Computed values

the gas-phase dissociative ionization e⁻ + RuFCl3 → RuCl3 + F⁺ + 2 e⁻; PBE0-D3(BJ)//ωB97X-D3(BJ) (remark: not checked against measurements; a ground state's spin is unsure); minimum energy thermochemically required for the reaction at 0 K: 20.55 eV
wurtzite CdS (P63mc), interstitial F, in the growth that favours it most, with chemical potentials relative to the elements of -3.02 eV for F; r2SCAN+rVV10 with HSE06 band edges (remark: a lower state may be missing; not checked against measurements); defect formation energy at the valence band maximum (q = +1): 1.39 eV; defect formation energy at the valence band maximum (q = -1): 2.01 eV; defect formation energy at mid-gap: 0.90 eV
InP, vacancy–silicon complex (V<sub>In</sub>–Si<sub>In</sub>), Cs-symmetric defect, net charge -2; PBEsol at r2SCAN's lattice (remark: further local modes may be missing); mean Si–P distance over 4 neighbors of the defect Si atom in a 64-site cell with one k-point: 2.320 angstrom
the gas-phase reaction Zr(OiPr)4 → ZrH(OiPr)3 + Me2CO; PBE0-D3(BJ)//ωB97M-V (remark: not checked against measurements; the saddle lies below the separated products); Δ‡H at 298 K (one step): 185.3 kJ mol⁻¹
AsGa, oxygen–boron complex (O<sub>As</sub>–B<sub>Ga</sub>), ground-state configuration in each charge state; DFT-HSE06; defect relaxation volume in charge state +1 at E<sub>F</sub> = E<sub>VBM</sub>: -6.2 Å³; relaxation volume for q = +1, E<sub>F</sub> at the CBM: 12.7 Å³; min. slope of formation energy vs. (001) biaxial tensile strain across orientational variants of the defect, q = +1, E<sub>F</sub> = VBM: -7 meV/%; (dE_f/dε_∥)_max over orientations, (001) biaxial strain, tension positive, q = +1, E<sub>F</sub> = E<sub>VBM</sub>: 110 meV/%; lowest slope of formation energy vs. tensile strain among defect orientations, uniaxial stress along [110], charge +1, Fermi level at the valence band maximum: -24 meV/%; maximum strain derivative of the defect formation energy over orientations, uniaxial tension along [110], charge state +1, Fermi level at the VBM: 64 meV/%
polar orthorhombic (Pca21) HfO2 with V on 6.25% of the cation sites and N on 3.12% of the anion sites, stress-free, one quasi-random Hf30V2O62N2 cell; DFT (LDA); orientationally averaged static dielectric constant, clamped cell: 23.3; long-axis (a) static dielectric constant, strain-clamped: 20.5; ε<sub>22</sub>^S (static): 25.3; low-frequency dielectric constant along [001], the polar axis, at constant strain: 24.1
cyclo-CH<sub>2</sub>CH<sub>2</sub>CH<sub>2</sub>CHCH adsorbed on Ir(211); rev-vdW-DF2 (remark: this method missed its lab check on binding energies); harmonic-oscillator adsorption free energy at 10 Pa, 200 °C: -0.88 eV; harmonic-oscillator adsorption free energy at 10 Pa, 300 °C: -0.60 eV; harmonic-oscillator adsorption free energy at 10 Pa, 400 °C: -0.33 eV
amorphous HfO<sub>2</sub> with 6.7 OH per 100 Å² of surface, reaction C4H12NOSi* + H2 → C4H13NOSi + H* at a full inhibitor layer of bis(dimethylamino)dimethylsilane (bound by SiMe2(NMe2)2 + H* → SiC4H12N* + C2H7N; 1.7 per nm²), surface cell area 1.19 nm²; ωB97M-V//r2SCAN+rVV10 (remark: r2SCAN+rVV10 missed its lab check on layers' densities and losses; one patch of a glass that a learned potential made); activation barrier relative to the adsorbed state: 1.49 eV; apparent barrier (transition state vs. separated reactants): 1.42 eV; reaction energy to the adsorbed products, relative to the separated reactants: 0.82 eV; reaction energy from the separated reactants to the separated products: 2.40 eV; ΔE<sub>des</sub> (gaseous product): 1.58 eV
the reaction SiI2CH3* → SiICH3* + I* on Si-terminated C54-TiSi2(111); harmonic transition-state theory on rev-vdW-DF2 (remark: this method missed its lab check on barriers); log10 k<sub>f</sub>(200 °C) in s⁻¹: 11.8; log10 k<sub>f</sub>(300 °C) in s⁻¹: 12.0; log10 k<sub>f</sub>(400 °C) in s⁻¹: 12.1; 300 °C reverse rate constant per site at unit coverages, log10(k/s⁻¹): 10.1
amorphous Ta<sub>2</sub>O<sub>5</sub> with 4.7 OH per 100 Å² of surface, reaction O-H* + Ru(EtCp)2 → O-Ru(EtCp)* + EtCpH (Ru(EtCp)2 = bis(ethylcyclopentadienyl)ruthenium) at a full inhibitor layer of acetylacetone (enol) (bound by Hacac + OH* → C5H7O2* + H2O; 3.1 per nm²), in-plane cell area 1.27 nm², pressure of the gas 10 Pa; transition-state theory on r2SCAN+rVV10 (remark: not checked against measurements; no saddle was found; one patch of a glass that a learned potential made; the products lie above the transition state; the slab has a lower form; with estimated vibrations); log10 of the reactive sticking probability at 250 °C: -16.7
aqueous [In(C<sub>2</sub>H<sub>3</sub>O<sub>2</sub>)<sub>2</sub>(H<sub>2</sub>O)<sub>4</sub>]⁺ ion, octahedral, singlet, ligand bound by 2 carboxyl O; ligand, in any protonation state: acetate; B3LYP-D4/C-PCM with no outer waters; highest vibrational wavenumber in the harmonic approximation: 3801 cm⁻¹
GaInO<sub>4</sub>Zn (R3m), calcium substituting for gallium, ordered cell, defect charge -1, defect density 1e20 cm⁻³, scattering by free carriers not included; r2SCAN + T-matrix and Boltzmann transport (remark: this method missed its lab check on dopants that give free carriers; the defect's scattering is probably a little low; the real, disordered material conducts heat much less well); κ<sub>L</sub> (⊥ c, 300 K): 24.0 W/mK; c-axis lattice thermal conductivity κ<sub>L</sub> at 300 K: 18.2 W/mK